amorphous InGaZnO4 with 6.9 OH per nm², Si atom (in SiH3; bonded to 3 H, and to O of the surface) of the adsorbed product of the step O-H* + SiH3(NiPr2) → O-SiH3* + HNiPr2, coverage 0.86 per nm²; r2SCAN ΔSCF on r2SCAN+rVV10 geometries (remark: its lab check passed, but had no case like this; one small patch, and a learned potential made the glass; the surface is metastable, as it has a lower form; the product may have lower forms); Si 2p3/2 XPS binding energy referred to the vacuum level of the surface before adsorption and calibrated to a single measured peak 106.03 eV
thermal ALD of Al3Ti on Al-terminated Al3Ti(110) from TiCpCl3, then Al(CH3)3, then H2, doses: 10 Pa for 2 s then 100 Pa for 10 s then 100 Pa for 10 s, with 5 s purges; a mean-field microkinetic model on RPBE//rev-vdW-DF2 (worse than guessing on published processes) (remark: this model missed its lab check; the model has no sink for the precursor's carbon, so any that stays limits growth; no growth of Al3Ti, with solid TiC favoured; that may be false, as this functional puts deposition too far uphill; not yet steady); net Al gain per ALD cycle at a substrate temperature of 200 °C -0.068 atoms/nm²; net Ti gain per ALD cycle at a substrate temperature of 200 °C 0.00 atoms/nm²
Lu/Nb co-doped tetragonal HfO2 (P42/nmc) with 3.12% Lu and 3.12% Nb on the cation sites, relaxed lattice parameters and positions (zero stress), one Hf30LuNbO64 SQS, no configurational averaging; HSE06 (remark: the same calculation in r2SCAN+rVV10 missed its lab check); mean static dielectric constant at fixed strain 74.8; lowest principal static dielectric constant at constant strain 18.0; intermediate principal static dielectric constant (strain-clamped) 96.1; highest principal component of the static clamped-strain permittivity 110.3
Zn/Ta co-substituted wurtzite AlN with cation-site fractions of 4.17% Zn and 2.08% Ta, relaxed lattice parameters and positions (zero stress), one Al45Zn2TaN48 SQS, no configurational averaging; r2SCAN+rVV10 (remark: not checked against measurements); lattice parameter a 3.118 Å; lattice constant c 4.989 Å
SiO adsorbed on Al/Co-terminated CoAl(110); detailed balance with unit sticking on optB88-vdW//rev-vdW-DF2 (remark: the same calculation in rev-vdW-DF2 missed its lab check on binding energies); base-10 logarithm of the desorption rate constant in s⁻¹ at 200 °C -11.7; base-10 logarithm of the desorption rate constant in s⁻¹ at 300 °C -6.8; base-10 logarithm of the desorption rate constant in s⁻¹ at 400 °C -3.4
hydroxylated monoclinic HfO2(-111), with 2.3 terminal OH and 2.3 bridging OH per nm², Si atom (in C3H7Cl2Si; bonded to C and 2 Cl, and to O of the surface) of reacted Si(nPr)Cl3 (split into C3H7Cl2Si (on Hf and O) and Cl (on Hf)), coverage 0.76 per nm²; HSE06 ΔSCF on r2SCAN+rVV10 geometries (remark: its lab check passed, but had no case like this; other products may be lower); Si 2p3/2 XPS binding energy referred to the vacuum level of the surface before adsorption and calibrated to a single measured peak 107.43 eV
iridium (Fm-3m, #225), (111)[11-2] shear with a fixed superimposed hydrostatic pressure of 8 GPa, other stresses relaxed to their hydrostatic values, stress and strain in excess of the hydrostatic preload; r2SCAN; enthalpy change on shearing to 1.4% strain at constant pressure 1.9 meV/atom; enthalpy change on shearing to 3.5% strain at constant pressure 11.8 meV/atom; enthalpy change on shearing to 7% strain at constant pressure 45.6 meV/atom; enthalpy change on shearing to 10.5% strain at constant pressure 97.1 meV/atom
V_O defect in the interface region of a-Al2O3 on a-InGaZn4O7, 5.2 Å into the amorphous Al2O3 from interface 1, total charge 0, reaction: the O vacancy + H2 → 2 H on its cations; r2SCAN+rVV10 (remark: one path at one site in one model; may include a change elsewhere in the stack; not checked against measurements); final-state energy on the reaction path, measured from the unreacted neutral site and isolated H2 -1.07 eV
polar orthorhombic (Pca21) HfO2 with Sc on 12.5% of the cation sites and Ta on 12.5% of the cation sites, stress-free, one quasi-random Hf24Sc4Ta4O64 cell, single domain, axis 1 the long one and 3 along the polarization as counted from fluorite; HSE06 (remark: not checked against measurements); elastic tensor component C11 344 GPa; elastic tensor component C22 411 GPa; elastic tensor component C33 404 GPa; elastic tensor component C23 127 GPa; elastic tensor component C13 91 GPa; elastic tensor component C12 129 GPa
elementary step cyclo[C(CH2CH2)CHCHCHCH]* → cyclo[C(CHCH2)CHCHCHCH]* + H* on the Ru(10-11) surface; RPBE//rev-vdW-DF2; E_a from the adsorbed reactant 0.27 eV
hydroxylated (-111) surface of monoclinic ZrO2 with 4.5 bridging OH groups per nm², surface Zr atom (bonded to 6 O, and to N of the adsorbate; 1.5 Å below the adsorbate-free surface's top heavy atom) beside reacted Hf(NEtMe)4 (turned into C12H33HfN4 (with H from the slab, on O and Zr)), adsorbate coverage of 0.75 per nm²; PBEsol ΔSCF on r2SCAN+rVV10 geometries (remark: its lab check passed, but had no case like this; other products may be lower; less sure for a transition metal in a compound); Zr 3d5/2 relative binding energy (substrate line set to zero) 0.09 eV
4L-WS2 in the AbA-BcB-AbA-BcB configuration, stacking written from the bottom layer up, anion sites capitalized; LDA (remark: not checked against measurements; the LDA lacks long-range dispersion); areal binding energy per interlayer interface 12.10 meV/Å^2
reaction Al(CH3CH(CH2)CH3)3Cl* → Al(CH3CH(CH2)CH3)2Cl* + CH3CH(CH2)CH3* on Al-terminated θ-CuAl2(001); harmonic transition-state theory on r2SCAN+rVV10//rev-vdW-DF2 (remark: the same calculation in rev-vdW-DF2 missed its lab check on barriers; only an estimate, as no saddle converged); log10(k_1/s⁻¹), forward step, T = 200 °C 8.2; log10(k_1/s⁻¹), forward step, T = 300 °C 9.2; log10(k_1/s⁻¹), forward step, T = 400 °C 9.9; log10 of the reverse rate constant in s⁻¹ at 300 °C, per site at unit coverages 4.6
conversion of [MoO4]²⁻ and C2H5NO2 to [MoO3(C2H3NO2)]²⁻ and H2O in the aqueous phase, ligand, in any protonation state: acetohydroxamate; r2SCAN-D4/SMD//B3LYP-D4 with 12 explicit outer waters (remark: not checked against measurements, and ωB97M-V/SMD's mean absolute error on binding constants is 1.8 log units); decadic logarithm of K_eq at 25 °C -2.1
bare Cu(111), reaction SiH2I2 → SiHI2* + H* at a full inhibitor layer of butanethiol (bound by BuSH → C4H9S* + ½ H2; 6.1 per nm²), 1.48 nm² cell; r2SCAN+rVV10 (remark: not checked against measurements; other bonds change too; the inhibitors move aside, over an unknown barrier); E(adsorbed products) − E(separated reactants) 1.63 eV
intermetallic Al2Y (Fd-3m, #227), V_Al; r2SCAN; relaxation volume in a 96-site supercell -2.7 Å3